GaZnMgY (F4̄3m) | r2SCAN | unscreened plasma energy of free electrons 4.44 eV | lowest plasmon 13.10 eV | sunlight absorbed by an opaque piece 35 % | daylight through a 10 nm film 16 % | mean interband ε2 from 800 to 2500 nm 53